According to HSE06, the N_O defect in monoclinic calcium monoaluminate [P21/c] (Wyckoff position 4e at (0.21, 0.07, 0.04)) has a triple donor level (3+/2+) above Ev of 0.97 eV, a triple donor level (3+/2+) below Ec of 5.29 eV, an acceptor level (0/−) above Ev of 3.02 eV and an acceptor level (0/−) below Ec of 3.24 eV. According to HSE06, the Pt_i defect in trigonal I6 Li2 O18 Pt1 [P3] (remark: further charges may be stable) has a donor level (+/0) above Ev of 2.68 eV and a donor level (+/0) below Ec of 0.85 eV. According to HSE06, the S_Zn defect in cubic N12 P6 S1 Zn4 [I-43m] has an acceptor level (0/−) above Ev of 2.52 eV, an acceptor level (0/−) below Ec of 3.31 eV, a double acceptor level (−/2−) above Ev of 2.86 eV and a double acceptor level (−/2−) below Ec of 2.97 eV. At the HSE06 level, the H_i-Si_Hf associate in monoclinic hafnium dioxide [P21/c] shows a transition level (+/−) above Ev of 3.47 eV and a transition level (+/−) below Ec of 2.22 eV. According to r2SCAN, the Si_Ge-P_Ge associate in alpha-quartz germanium oxide [P3121] (remark: P_Ge–Si_Ge(-1) has rearranged away from the named sites; the host may rearrange around P_Ge–Si_Ge(-1)) has a transition level (+/−) above Ev of 4.33 eV. According to HSE06, Cl on O's site in KErO2 [R-3m] (remark: 4f levels left out) has a donor level (+/0) above Ev of 5.58 eV and a donor level (+/0) below Ec of 0.06 eV. According to DD-RSH-CAM, the Cd_Na defect in monoclinic As1 Cd2 Na3 O6 [C2/m] (Wyckoff position 2a (0, 0, 0)) (remark: further charges may be stable) has a donor level (+/0) above Ev of 4.54 eV and a donor level (+/0) below Ec of 0.03 eV. According to r2SCAN+rVV10 with HSE06 band edges, Ge vacancy in Ga4GeSb2Te [I-42m] (remark: further charges may be stable) has a double acceptor level (−/2−) above Ev of 0.09 eV and a double acceptor level (−/2−) below Ec of 0.83 eV. At the DD-RSH-CAM level, the Y_Ba defect in orthorhombic Au1 Ba1 La1 Se2 Te1 [Cmcm] (remark: further charges may be stable) shows a transition level (+/−) above Ev of 1.61 eV and a transition level (+/−) below Ec of 0.32 eV. At the HSE06 level, the Zn_Se defect in orthorhombic Mg1 Se2 Zn1 [Pmc21] (Wyck. 2b, frac. coords. 0.5 0.34 0.87) (remark: further charges may be stable) shows a double donor level (2+/+) above Ev of 1.61 eV, a double donor level (2+/+) below Ec of 1.39 eV, a donor level (+/0) above Ev of 2.03 eV, a donor level (+/0) below Ec of 0.97 eV, an acceptor level (0/−) above Ev of 2.86 eV and an acceptor level (0/−) below Ec of 0.14 eV. At the r2SCAN with HSE06 band edges level, the Sn_Te defect in orthorhombic tellurium(IV) oxide [Fdd2] (remark: further charges may be stable) shows an acceptor level (0/−) above Ev of 2.32 eV, an acceptor level (0/−) below Ec of 2.08 eV, a double acceptor level (−/2−) above Ev of 2.44 eV and a double acceptor level (−/2−) below Ec of 1.96 eV. According to HSE06, Te on Sb's site in half-Heusler ScPtSb [F-43m] (remark: further charges may be stable) has a donor level (+/0) above Ev of 0.90 eV and a donor level (+/0) below Ec of 0.04 eV. According to DD-RSH-CAM, the V_O defect in monoclinic Ga2 O8 Si2 Sr1 [C2/c] (remark: further charges may be stable) has a transition level (2+/0) above Ev of 4.38 eV and a transition level (2+/0) below Ec of 4.13 eV. At the HSE06 level, the Ni_Sb defect in monoclinic Bi1 O9 Sb3 [P21/m] (Wyckoff position 4f (0.47, 0.01, 0.7)) shows a triple donor level (3+/2+) above Ev of 0.55 eV, a triple donor level (3+/2+) below Ec of 3.13 eV, a triple acceptor level (2−/3−) above Ev of 2.15 eV and a triple acceptor level (2−/3−) below Ec of 1.53 eV. According to HSE06, the Se_Zn defect in tetragonal S4 Se1 Zn5 [I-4m2] (Wyckoff position 4e at (0, 0, 0.2)) has a double acceptor level (−/2−) above Ev of 2.26 eV and a double acceptor level (−/2−) below Ec of 0.78 eV. At the HSE06 level, the Hg_Se defect in orthorhombic Be1 Hg1 Se2 [Pna21] (remark: further charges may be stable) shows a transition level (2+/0) above Ev of 1.50 eV and a transition level (2+/0) below Ec of 0.42 eV. At the r2SCAN with HSE06 band edges level, the N_In defect in monoclinic Al3 In1 N4 [Cm] shows a donor level (+/0) above Ev of 1.65 eV, a donor level (+/0) below Ec of 1.85 eV, an acceptor level (0/−) above Ev of 2.27 eV and an acceptor level (0/−) below Ec of 1.24 eV. At the r2SCAN with HSE06 band edges level, the H_i defect in monoclinic Cu2 Se3 Ti1 [C2/m] shows a donor level (+/0) above Ev of 0.68 eV, a donor level (+/0) below Ec of 0.16 eV, an acceptor level (0/−) above Ev of 0.75 eV and an acceptor level (0/−) below Ec of 0.09 eV. According to HSE06, the F_Se defect in hexagonal Mo1 S2 Se2 W1 [P-6m2] has a donor level (+/0) above Ev of 0.82 eV and a donor level (+/0) below Ec of 0.44 eV. According to DD-RSH-CAM, the O_i defect in rocksalt barium monoxide [Fm-3m] (remark: further charges may be stable) has a transition level (0/2−) above Ev of 3.19 eV and a transition level (0/2−) below Ec of 1.39 eV. According to r2SCAN+rVV10 with HSE06 band edges, the Al_Cu defect in tetragonal Al1 Cu1 Hg2 Se4 [I-4] (remark: further charges may be stable) has a double donor level (2+/+) above Ev of 0.86 eV, a double donor level (2+/+) below Ec of 0.01 eV, a donor level (+/0) above Ev of 0.87 eV and a donor level (+/0) below Ec of 0.00 eV. According to r2SCAN+rVV10 with HSE06 band edges, Co on B's site in h-BN [P63/mmc] has a donor level (+/0) above Ev of 1.52 eV, a donor level (+/0) below Ec of 4.00 eV, an acceptor level (0/−) above Ev of 3.00 eV, an acceptor level (0/−) below Ec of 2.52 eV, a double acceptor level (−/2−) above Ev of 5.33 eV and a double acceptor level (−/2−) below Ec of 0.19 eV. According to r2SCAN+rVV10 with HSE06 band edges, the K_Na defect in orthorhombic K3 Na2 P3 Sn1 [Cmce] (Wyckoff 8d, x = 0.24, y = 0, z = 0) has a donor level (+/0) above Ev of 0.20 eV and a donor level (+/0) below Ec of 1.62 eV. According to r2SCAN with HSE06 band edges, the Mg_In defect in tetragonal Ba3 In2 O6 [I4/mmm] (remark: further charges may be stable) has an acceptor level (0/−) above Ev of 0.68 eV and an acceptor level (0/−) below Ec of 1.42 eV. According to HSE06, the Ge_i defect in cubic dicalcium germanide [Fm-3m] (remark: further charges may be stable) has a double donor level (2+/+) above Ev of 0.62 eV and a double donor level (2+/+) below Ec of 0.41 eV. According to DD-RSH-CAM, the V_Se defect in triclinic Ge1 K2 Se3 [P-1] (lattice site 2i, frac. coords [0.37, 0.81, 0.92]) (remark: further charges may be stable) has a double donor level (2+/+) above Ev of 0.94 eV, a double donor level (2+/+) below Ec of 2.69 eV, a donor level (+/0) above Ev of 1.35 eV and a donor level (+/0) below Ec of 2.29 eV. According to DD-RSH-CAM, the Be_B defect in triclinic B2 Mo1 O9 Pr2 [P-1] (lattice site 2i, frac. coords [0.24, 0.75, 0.84]) (remark: 4f levels left out) has a transition level (+/−) above Ev of 2.63 eV and a transition level (+/−) below Ec of 3.82 eV. According to PBE0, the N_O-Cl_O associate in monoclinic zirconium oxide [P21/c] (remark: the host may rearrange around Cl_O–N_O(+2)) has a triple donor level (3+/2+) above Ev of 2.16 eV and a transition level (2+/0) above Ev of 2.25 eV. According to r2SCAN with HSE06 band edges, the N_O defect in monoclinic lutetium orthoniobate [P2/c] (4g site at (0.26, 0.44, 0.98)) (remark: further charges may be stable) has a triple donor level (3+/2+) above Ev of 1.54 eV, a triple donor level (3+/2+) below Ec of 3.43 eV, a transition level (2+/−) above Ev of 1.86 eV and a transition level (2+/−) below Ec of 3.11 eV. According to HSE06, the Eu_Ba defect in hexagonal barium aluminum borate difluoride [P-62c] has a donor level (+/0) above Ev of 2.62 eV and a donor level (+/0) below Ec of 5.68 eV. According to r2SCAN with HSE06 band edges, the O_i defect in triclinic O12 Y4 Zr3 [P-1] has a double donor level (2+/+) above Ev of 0.27 eV, a double donor level (2+/+) below Ec of 5.56 eV, a donor level (+/0) above Ev of 0.94 eV, a donor level (+/0) below Ec of 4.89 eV, a transition level (0/2−) above Ev of 1.95 eV and a transition level (0/2−) below Ec of 3.87 eV. At the r2SCAN with HSE06 band edges level, the V_Li defect in cubic lithia [Fm-3m] (remark: further charges may be stable) shows an acceptor level (0/−) above Ev of 1.60 eV and an acceptor level (0/−) below Ec of 5.05 eV.